PBE0-D3(BJ) on r2SCAN+rVV10 geometries run on amorphous Ta3N5 network, one triplet O2 molecule (remark: not checked against measurements; a learned potential made the glass; the search can miss sites where the gas takes an electron or reacts; for the intact gas, which may also react with the glass; in some cells the gas is partly an ion, which semilocal DFT favours, or some of the gas's spin passes to the glass) finished: E(host + gas) − E(host) − E(free gas) at the most stable site (median of 5 cells) = 1.01 eV
PBE0-D3(BJ) on r2SCAN+rVV10 geometries run on amorphous TiSi2O6 network, one He atom (remark: not checked against measurements; a learned potential made the glass; in some cells counted from a lower form of the glass) finished: E(host + gas) − E(host) − E(free gas) at the most stable site (median of 5 cells) = -0.06 eV
PBE0-D3(BJ) on r2SCAN+rVV10 geometries run on amorphous LaAlO3 network, one He atom (remark: not checked against measurements; a learned potential made the glass; in some cells a lower site may be missing) finished: E(host + gas) − E(host) − E(free gas) at the most stable site (median of 5 cells) = 0.17 eV
r2SCAN on r2SCAN+rVV10 geometries run on amorphous La2Hf2O7 network, one H2O molecule (remark: not checked against measurements; a learned potential made the glass; for the intact gas, which may also react with the glass; in some cells a lower site may be missing, or the energy may include a settling of the glass) finished: E(host + gas) − E(host) − E(free gas) at the most stable site (median of 2 cells) = -0.51 eV
rev-vdW-DF2 on r2SCAN+rVV10 geometries run on amorphous Y2Si2O7 network, one H2O molecule (remark: not checked against measurements; a learned potential made the glass; for the intact gas, which may also react with the glass) finished: E(host + gas) − E(host) − E(free gas) at the most stable site (median of 5 cells) = -1.06 eV
r2SCAN on r2SCAN+rVV10 geometries run on amorphous Ga2O3 network, one N2 molecule (remark: not checked against measurements; a learned potential made the glass) finished: E(host + gas) − E(host) − E(free gas) at the most stable site (median of 5 cells) = 1.24 eV
PBE0-D3(BJ) on r2SCAN+rVV10 geometries run on amorphous GeS2, one CO2 molecule (remark: not checked against measurements; a learned potential made the glass; in some cells a structure isn't fully relaxed) finished: E(host + gas) − E(host) − E(free gas) at the most stable site (median of 5 cells) = -0.37 eV